Computed values

* 8H-SiC (P63mc), +1.5% uniaxial strain along [11-20]: r2SCAN reciprocal of the direction-averaged inverse hole effective mass 0.537 m0 [measured: unstrained SiC (4H, P63mc): hole mass = 1 m_e (density-of-states)]
* W3MoS8 (P-6m2), +2.25% biaxial strain in the (0001) plane: GFN1-xTB (tight binding) reciprocal of the direction-averaged inverse hole effective mass 0.634 m0, E_strain 11.84 meV atom⁻¹, mean biaxial stress (tension positive) 4.726 GPa
* Al2AsSb (#160): r2SCAN reciprocal of the direction-averaged inverse hole effective mass 0.225 m0
* GeBi2Sb2Te7 (#156): rev-vdW-DF2 (remark: doubtful: the gap is so narrow that the bands may be inverted) reciprocal of the direction-averaged inverse hole effective mass 0.059 m0
* Tl2Al2SSe3 (#156), -1.6% uniaxial strain along [1-100]: PBEsol+D3 reciprocal of the direction-averaged inverse hole effective mass 0.388 m0
* germanium difluoride (#62), +3% uniaxial strain along [010]: rev-vdW-DF2 (remark: doubtful) reciprocal of the direction-averaged inverse hole effective mass 5.629 m0
* SnWO5 (Pm), -2.4% uniaxial strain along [001]: PBE (remark: doubtful) reciprocal of the direction-averaged inverse hole effective mass 2.101 m0
* MgZnO2 (Cm), +1.5% uniaxial strain along [100], other dimensions held: LDA reciprocal of the direction-averaged inverse hole effective mass 0.791 m0, E_strain 1.576 meV atom⁻¹, longitudinal stress in uniaxial tension (+) or compression (−) 2.900 GPa
* Sr2BiTaO6 (#25): r²SCAN+rVV10 (remark: doubtful) reciprocal of the direction-averaged inverse hole effective mass 1.123 m0
* Ge4SSe3 (#6): rev-vdW-DF2 reciprocal of the direction-averaged inverse hole effective mass 0.468 m0
* W3MoSe5Te3 (P3m1), +3% shear strain between [11-20] and [0001]: GLLB-SC (remark: doubtful) reciprocal of the direction-averaged inverse hole effective mass 0.754 m0
* Lu2TaNbO8 (#3), -1.2% biaxial strain in the (010) plane: PBE reciprocal of the direction-averaged inverse hole effective mass 2.498 m0, mean biaxial stress (tension positive) -3.980 GPa